TaWSe₃Te (P3m1)
functional: r2SCAN+D3(BJ)-ATM
near-Fermi-level density of states (DOS, window half-width ≈ 0.2 eV): 0.485 states/eV per atom

SrCaBr₂ (R-3m)
functional: BLYP
remark: doubtful: it relaxed to a cell whose proportions differ from the given one's by over 8%
near-Fermi-level density of states (DOS, window half-width ≈ 0.2 eV): 0.519 states/eV per atom
⟨vF⟩: 3.295 10⁵ m/s

ScZn₃ (P6₃/mmc), lattice parameters set to TiZn₃ values
functional: DFT-LDA
near-Fermi-level density of states (DOS, window half-width ≈ 0.2 eV): 0.504 states/eV per atom

NbTaSi2C4 (P3m1), -2.4% uniaxial strain along [11-20], other dimensions held
functional: HSE06 hybrid DFT
near-Fermi-level density of states (DOS, window half-width ≈ 0.2 eV): 0.276 states/eV per atom
elastic strain energy: 9.107 meV atom⁻¹
uniaxial stress (+ tensile, − compressive): -10.32 GPa

CoAl₂ (Fm-3m)
functional: DFT (PBEsol)
near-Fermi-level density of states (DOS, window half-width ≈ 0.2 eV): 0.625 states/eV per atom
⟨vF⟩: 5.674 10⁵ m/s
Hill-averaged shear modulus GH: 52.58 GPa
VRH Young's modulus: 138.4 GPa
c11: 203.6 GPa
c12: 85.79 GPa

BaEu₄Y (P4/mmm)
functional: DFT (PBEsol)
near-Fermi-level density of states (DOS, window half-width ≈ 0.2 eV): 1.704 states/eV per atom
spin polarization near the Fermi level: 26.61 %
maximum spin magnetic moment on a single atom: 7.274 μB

Sc₃NiCu₂ (P4/mmm), lattice parameters set to Sc₃NiZn₂ values
functional: DFT (PBEsol)
near-Fermi-level density of states (DOS, window half-width ≈ 0.2 eV): 0.767 states/eV per atom
Drude plasma energy ħω_p averaged over directions: 5.043 eV
intraband plasma frequency ωp (E ∥ ab): 5.324 eV
intraband plasma energy for polarisation parallel to the c axis: 4.427 eV
directionally averaged resistivity–mean free path product: 9.283 10⁻¹⁶ Ω m²
in-plane ρλ product: 8.518 10⁻¹⁶ Ω m²

CuIn (P6/mmm)
functional: HSE06 hybrid DFT
near-Fermi-level density of states (DOS, window half-width ≈ 0.2 eV): 0.298 states/eV per atom

ZrNbWPd (Immm), uniaxial strain ∥ [010]: +2%, transverse dimensions constant
functional: optB88-vdW
near-Fermi-level density of states (DOS, window half-width ≈ 0.2 eV): 0.837 states/eV per atom

LaCu4In (Cmmm)
functional: PBEsol+D3(BJ)
near-Fermi-level density of states (DOS, window half-width ≈ 0.2 eV): 0.539 states/eV per atom

RuPt₂Au (P4/mmm)
functional: HISS
near-Fermi-level density of states (DOS, window half-width ≈ 0.2 eV): 0.620 states/eV per atom
⟨vF⟩: 5.428 10⁵ m/s

Mg₂AgZn₂Hg (C2/m), +1.5% (001) biaxial strain
functional: DFT (PBEsol)
near-Fermi-level density of states (DOS, window half-width ≈ 0.2 eV): 0.274 states/eV per atom
average in-plane stress (tensile positive): 2.214 GPa

NbTiSiGe₃ (C2)
functional: HSE12+SOC
near-Fermi-level density of states (DOS, window half-width ≈ 0.2 eV): 0.229 states/eV per atom

MoB₄ (P6₃/mmc)
functional: HISS+SOC
near-Fermi-level density of states (DOS, window half-width ≈ 0.2 eV): 0.096 states/eV per atom

CaCuC₂ (Amm2)
functional: HSE06 hybrid DFT
near-Fermi-level density of states (DOS, window half-width ≈ 0.2 eV): 0.226 states/eV per atom
⟨vF⟩: 5.840 10⁵ m/s

FeSi-type CrSi
functional: r2SCAN meta-GGA
near-Fermi-level density of states (DOS, window half-width ≈ 0.2 eV): 0.960 states/eV per atom

TiCu₂Al₃ (P4/mmm)
functional: vdW-DF-cx
near-Fermi-level density of states (DOS, window half-width ≈ 0.2 eV): 0.390 states/eV per atom

Ba2MnO3 (Immm), on the lattice of Sr2MnO3
functional: r2SCAN+rVV10
near-Fermi-level density of states (DOS, window half-width ≈ 0.2 eV): 0.121 states/eV per atom
spin polarization near the Fermi level: 25.79 %
maximum spin magnetic moment on a single atom: 2.946 μB

TiCo4Al3 (I4/mmm)
functional: DFT-LDA
near-Fermi-level density of states (DOS, window half-width ≈ 0.2 eV): 0.824 states/eV per atom
maximum spin magnetic moment on a single atom: 0.000 μB
spin polarization near the Fermi level: 18.49 %

Nb₄Ru₃Mo₂ (P-3m1)
functional: HSE06 hybrid DFT
remark: doubtful: the average over energy may be far from the value at the Fermi level itself, and can even change the other way
near-Fermi-level density of states (DOS, window half-width ≈ 0.2 eV): 0.622 states/eV per atom

SrMgSn₂Al (I-4m2)
functional: HSE12
near-Fermi-level density of states (DOS, window half-width ≈ 0.2 eV): 0.279 states/eV per atom

In₃Au₄Sn (Im-3m)
functional: rev-vdW-DF2
near-Fermi-level density of states (DOS, window half-width ≈ 0.2 eV): 0.384 states/eV per atom

NiAu₃ (P4/mmm), -4.5% (001) biaxial strain
functional: r2SCAN meta-GGA
near-Fermi-level density of states (DOS, window half-width ≈ 0.2 eV): 0.598 states/eV per atom
⟨vF⟩: 5.357 10⁵ m/s
average in-plane stress (tensile positive): -3.515 GPa

YCuGa₅ (P4/mmm)
functional: DFT-LDA
near-Fermi-level density of states (DOS, window half-width ≈ 0.2 eV): 0.397 states/eV per atom

HfCo₃B (Pm-3m)
functional: HISS
remark: doubtful: the average over energy may be far from the value at the Fermi level itself, and can even change the other way
near-Fermi-level density of states (DOS, window half-width ≈ 0.2 eV): 0.090 states/eV per atom

TiWSSe₃ (P3m1)
functional: r2SCAN+rVV10
near-Fermi-level density of states (DOS, window half-width ≈ 0.2 eV): 0.314 states/eV per atom

AuSi (Pnma)
functional: DFT-LDA
near-Fermi-level density of states (DOS, window half-width ≈ 0.2 eV): 0.436 states/eV per atom

RhB (P6₃/mmc)
functional: DFT (PBEsol)
near-Fermi-level density of states (DOS, window half-width ≈ 0.2 eV): 0.128 states/eV per atom
Hill-averaged shear modulus GH: 116.7 GPa
VRH Young's modulus: 310.3 GPa
c11: 471.6 GPa
c12: 218.5 GPa
c13: 261.7 GPa

ZrZnGa2 (P4/mmm), at 1.5 GPa
functional: HSE06 hybrid DFT
near-Fermi-level density of states (DOS, window half-width ≈ 0.2 eV): 0.217 states/eV per atom
⟨vF⟩: 9.794 10⁵ m/s

MgMnNi₂C (P4/mmm)
functional: PBEsol+SOC
remark: not the ground state
near-Fermi-level density of states (DOS, window half-width ≈ 0.2 eV): 0.556 states/eV per atom
maximum spin magnetic moment on a single atom: 1.631 μB
maximum absolute site-resolved orbital moment m_orb: 0.036 μB

La₇In (Fm-3m), uniaxial strain ∥ [110]: +4.5%, transverse dimensions constant
functional: AM05
near-Fermi-level density of states (DOS, window half-width ≈ 0.2 eV): 1.350 states/eV per atom
elastic strain energy: 13.49 meV atom⁻¹
uniaxial stress (+ tensile, − compressive): 2.548 GPa

HfAuCuZn (F-43m)
functional: DFT (PBEsol)
near-Fermi-level density of states (DOS, window half-width ≈ 0.2 eV): 0.356 states/eV per atom
⟨vF⟩: 5.984 10⁵ m/s
Hill-averaged shear modulus GH: 24.36 GPa
VRH Young's modulus: 69.38 GPa
c11: 161.9 GPa
c12: 146.9 GPa